With r²SCAN+rVV10, for the best-conducting or the mean polarisation, we obtain for BaHf2Se4 (P2/m, monoclinic) an energy ħω_pl of the lowest plasma resonance (highest-conductivity or mean polarisation) of 1.62 eV.
Calculations on BaCu2Ge2 (I4/mmm) with r²SCAN, for the best-conducting or the mean polarisation yield an energy ħω_pl of the lowest plasma resonance (highest-conductivity or mean polarisation) of 10.57 eV.
With r²SCAN+rVV10, for the best-conducting or the mean polarisation, we obtain for RhAu3Sn4 (P-3m1) an energy ħω_pl of the lowest plasma resonance (highest-conductivity or mean polarisation) of 12.92 eV.
Calculations on CaY2Te3 (P6_3/mmc, hexagonal) with r²SCAN+rVV10, for the best-conducting or the mean polarisation (remark: above a zero of ε1 at 1.38 eV that is too damped to count) yield an energy ħω_pl of the lowest plasma resonance (highest-conductivity or mean polarisation) of 15.33 eV.
With r²SCAN, for the best-conducting or the mean polarisation, we obtain for Nb3Mo2 (I4/mmm) an energy ħω_pl of the lowest plasma resonance (highest-conductivity or mean polarisation) of 11.03 eV.
With r²SCAN, for the best-conducting or the mean polarisation, we obtain for SrIn (Pm-3m, cubic) an energy ħω_pl of the lowest plasma resonance (highest-conductivity or mean polarisation) of 10.00 eV.
With PBEsol, for the best-conducting or the mean polarisation, we obtain for NaSrAu2 (Fm-3m, cubic) (wavelength: 633, thickness: 10) (remark: above a zero of ε1 at 1.63 eV that is too damped to count) an energy ħω_pl of the lowest plasma resonance (highest-conductivity or mean polarisation) of 3.69 eV.
With r²SCAN, for the best-conducting or the mean polarisation, we obtain for Li2AuSn2 (I4_1/amd, tetragonal) (remark: above a zero of ε1 at 1.93 eV that is too damped to count) an energy ħω_pl of the lowest plasma resonance (highest-conductivity or mean polarisation) of 12.26 eV.
With r²SCAN, for the best-conducting or the mean polarisation, we obtain for YNiSi3 (Cmmm, orthorhombic) (wavelength: 200, thickness: 10) (remark: above a zero of ε1 at 1.17 eV that is too damped to count) an energy ħω_pl of the lowest plasma resonance (highest-conductivity or mean polarisation) of 17.36 eV.
With r²SCAN, for the best-conducting or the mean polarisation, we obtain for Th3CO (P3m1, trigonal) an energy ħω_pl of the lowest plasma resonance (highest-conductivity or mean polarisation) of 13.89 eV.
With r²SCAN, for the best-conducting or the mean polarisation, we obtain for TiNbN2 (R-3m, rhombohedral) (remark: above a zero of ε1 at 3.28 eV that is too damped to count) an energy ħω_pl of the lowest plasma resonance (highest-conductivity or mean polarisation) of 15.61 eV.
Calculations on ScZr2Se4 (Cmmm, orthorhombic) with r²SCAN, for the best-conducting or the mean polarisation yield an energy ħω_pl of the lowest plasma resonance (highest-conductivity or mean polarisation) of 19.22 eV.
Calculations on Sr2CaPd3P3 (P-62m) with r²SCAN, for the best-conducting or the mean polarisation yield an energy ħω_pl of the lowest plasma resonance (highest-conductivity or mean polarisation) of 3.56 eV.
Calculations on NaBaRh4As4 (Cmmm, orthorhombic) with r²SCAN+rVV10, for the best-conducting or the mean polarisation yield an energy ħω_pl of the lowest plasma resonance (highest-conductivity or mean polarisation) of 13.92 eV.
Calculations on BaMgZnSn2 (P4/nmm, tetragonal) (wavelength: 633, thickness: 10) with r²SCAN+rVV10, for the best-conducting or the mean polarisation (remark: above a zero of ε1 at 1.26 eV that is too damped to count) yield an energy ħω_pl of the lowest plasma resonance (highest-conductivity or mean polarisation) of 11.30 eV.
With r²SCAN, for the best-conducting or the mean polarisation, we obtain for MgPdAs (F-43m, cubic) an energy ħω_pl of the lowest plasma resonance (highest-conductivity or mean polarisation) of 2.17 eV.
Calculations on Sr6PdCd2 (P-62m) with r²SCAN, for the best-conducting or the mean polarisation yield an energy ħω_pl of the lowest plasma resonance (highest-conductivity or mean polarisation) of 8.48 eV.
With r²SCAN, for the best-conducting or the mean polarisation, we obtain for Pd2GeTe6 (P-3m1, trigonal) an energy ħω_pl of the lowest plasma resonance (highest-conductivity or mean polarisation) of 18.48 eV.
With r²SCAN, for the best-conducting or the mean polarisation, we obtain for VMo11 (Immm, orthorhombic) (wavelength: 633, thickness: 10) an energy ħω_pl of the lowest plasma resonance (highest-conductivity or mean polarisation) of 11.20 eV.
With r²SCAN, for the best-conducting or the mean polarisation, we obtain for Na23Ba6B30 (P4/mmm) (wavelength: 800, thickness: 10) an energy ħω_pl of the lowest plasma resonance (highest-conductivity or mean polarisation) of 2.40 eV.
With r²SCAN, for the best-conducting or the mean polarisation, we obtain for ThMg2 (P6_3/mmc, hexagonal) an energy ħω_pl of the lowest plasma resonance (highest-conductivity or mean polarisation) of 12.12 eV.
Calculations on B2 ScCu (Pm-3m, cubic) with r²SCAN, for the best-conducting or the mean polarisation (remark: above a zero of ε1 at 2.36 eV that is too damped to count) yield an energy ħω_pl of the lowest plasma resonance (highest-conductivity or mean polarisation) of 13.04 eV.
With PBEsol, for the best-conducting or the mean polarisation, we obtain for MgTiPt2 (Fm-3m, cubic) (wavelength: 633, thickness: 10) (remark: above a zero of ε1 at 1.96 eV that is too damped to count) an energy ħω_pl of the lowest plasma resonance (highest-conductivity or mean polarisation) of 15.70 eV.
With r²SCAN+rVV10, for the best-conducting or the mean polarisation, we obtain for NaMg2AgP (P4/nmm, tetragonal) an energy ħω_pl of the lowest plasma resonance (highest-conductivity or mean polarisation) of 12.15 eV.